Computed values

[DFT-LDA] AgInO4Zn2 (space group I-42m), -3% axial strain in the [110] direction: theoretical band gap = 0.0 eV
[r2SCAN meta-GGA] Au2F6Ti (space group P-31m), lattice fixed to that of Ag2TiF6: lowest optical phonon at the zone centre (negative if imaginary) = -58.10 cm⁻¹
[HSE06 hybrid DFT] Bi2SrZn2 (space group C2/m): theoretical band gap = 0.0 eV
[PET-OMat-S (machine-learned potential)] Pb3S2Se4Sn3 (space group C2), (010) biaxial strain, ε∥ = +1%, ε⊥ = 0: energy relative to the unstrained cell = 1.542 meV/atom, mean in-plane stress, positive in tension = 0.905 GPa
[Hartree-Fock] Cd2Be3S3Se2 (space group R3m): theoretical band gap = 8.1 eV
[DFT (PBEsol)] ZrIn6 (space group Fm-3m): volume = 25 Å³/atom
[HSE06 hybrid DFT] CrO6SbSr2 (space group C2/m): volume = 12 Å³/atom
[revM06] BiGaO3 (space group Cm): theoretical band gap = 5.2 eV
[CHGNet 0.3.0 (machine-learned potential)] C6HfSi5 (space group R3), (0001) biaxial strain, ε = -1.5%: volume = 11 Å³/atom
[WC] V3W (space group P4/mmm): density of states within about 0.2 eV of the Fermi level = 1.391 states/eV per atom, mean Fermi velocity = 3.968 10⁵ m/s
[HSE06 hybrid DFT] AgIn2Pt (space group P4/mmm): density of states within about 0.2 eV of the Fermi level = 0.245 states/eV per atom
[r2SCAN meta-GGA] Pt2ScZn (space group I4/mmm), -2.25% axial strain in the [100] direction (remark: without LO-TO splitting): highest zone-center phonon frequency = 273 cm-1